r²SCAN+rVV10 predicts that CH4LiN3 [P21/c] (at 300 K) has a lattice contribution to the thermal conductivity along a within one grain of size 100 nm of 2.6 W/m-K, a lattice thermal conductivity along the b axis within a single 100 nm grain of 3.4 W/m-K and an intragranular κ_lat along the c axis (grain size 100 nm) of 3.8 W/m-K.
r2SCAN gives apatite-type Sr5V3O12Br (evaluated at temperature T = 300 K) an intragranular κ_lat along the c axis (grain size 100 nm) of 1.2 W/m-K.
r²SCAN+U predicts that Mn2(AsO4)(OH) [Pnnm] (at 300 K) has a lattice contribution to the thermal conductivity along a within one grain of size 100 nm of 1.5 W/m-K and an intragranular κ_lat along the c axis (grain size 100 nm) of 1.9 W/m-K.
r²SCAN+U gives manganese iron cyclotetraphosphate (MnFeP4O12) [C2/c, #15] (evaluated at temperature T = 300 K) a lattice contribution to the thermal conductivity along a within one grain of size 100 nm of 1.1 W/m-K.
r2SCAN gives calcite CaCO3 [R-3c] (at 300 K) a lattice contribution to the thermal conductivity along a within one grain of size 100 nm of 3.2 W/m-K, a lattice thermal conductivity along the b axis within a single 100 nm grain of 3.2 W/m-K and an intragranular κ_lat along the c axis (grain size 100 nm) of 3.5 W/m-K.
r2SCAN predicts that aragonite-type strontium carbonate (evaluated at temperature T = 600 K) has a lattice contribution to the thermal conductivity along a within one grain of size 100 nm of 1.8 W/m-K.
r²SCAN+U gives BaCo(SO4)2 [P-1, #2] (evaluated at temperature T = 300 K) a lattice contribution to the thermal conductivity along a within one grain of size 100 nm of 1.3 W/m-K, a lattice thermal conductivity along the b axis within a single 100 nm grain of 1.3 W/m-K and an intragranular κ_lat along the c axis (grain size 100 nm) of 0.95 W/m-K.
r2SCAN gives BaPt(PO4)2 [C2/m, #12] (evaluated at temperature T = 300 K) a lattice thermal conductivity along the b axis within a single 100 nm grain of 3.6 W/m-K and an intragranular κ_lat along the c axis (grain size 100 nm) of 1.5 W/m-K.
r2SCAN predicts that Ba(N3)Cl [P21/m] (at 300 K) has a lattice thermal conductivity along the b axis within a single 100 nm grain of 1.6 W/m-K.
r²SCAN+U gives Ni(VO)2(PO4)2·4H2O [I4/m, #87] (evaluated at temperature T = 300 K) a lattice contribution to the thermal conductivity along a within one grain of size 100 nm of 4.6 W/m-K and a lattice thermal conductivity along the b axis within a single 100 nm grain of 4.6 W/m-K.
r²SCAN+rVV10 predicts that the calcium tin telluride CaSn5Te6 [C2/m, #12] (evaluated at temperature T = 300 K) has a lattice contribution to the thermal conductivity along a within one grain of size 100 nm of 1.0 W/m-K, a lattice thermal conductivity along the b axis within a single 100 nm grain of 0.94 W/m-K and an intragranular κ_lat along the c axis (grain size 100 nm) of 1.0 W/m-K.
r2SCAN predicts that Na3Sc(BO3)2 [P21/c, #14] (evaluated at temperature T = 300 K) has an intragranular κ_lat along the c axis (grain size 100 nm) of 1.1 W/m-K.
r2SCAN gives AgH3C5O3S [P-1, #2] (evaluated at temperature T = 300 K) a lattice contribution to the thermal conductivity along a within one grain of size 100 nm of 0.53 W/m-K, a lattice thermal conductivity along the b axis within a single 100 nm grain of 0.78 W/m-K and an intragranular κ_lat along the c axis (grain size 100 nm) of 0.96 W/m-K.
r2SCAN gives CdS2O7 [P21/c] (at 300 K) a lattice contribution to the thermal conductivity along a within one grain of size 100 nm of 1.1 W/m-K and an intragranular κ_lat along the c axis (grain size 100 nm) of 0.86 W/m-K.
r2SCAN predicts that CaZn2Si2O7·H2O [Aea2] (at 300 K) has a lattice contribution to the thermal conductivity along a within one grain of size 100 nm of 2.2 W/m-K, a lattice thermal conductivity along the b axis within a single 100 nm grain of 3.1 W/m-K and an intragranular κ_lat along the c axis (grain size 100 nm) of 3.1 W/m-K.
r²SCAN+U predicts that CeH2CP2O6 [C2/m, #12] (evaluated at temperature T = 600 K) has a lattice contribution to the thermal conductivity along a within one grain of size 100 nm of 1.7 W/m-K.
r2SCAN predicts that kieserite-type MgSeO4·H2O (evaluated at temperature T = 300 K) has a lattice contribution to the thermal conductivity along a within one grain of size 100 nm of 4.3 W/m-K, a lattice thermal conductivity along the b axis within a single 100 nm grain of 3.8 W/m-K and an intragranular κ_lat along the c axis (grain size 100 nm) of 3.6 W/m-K.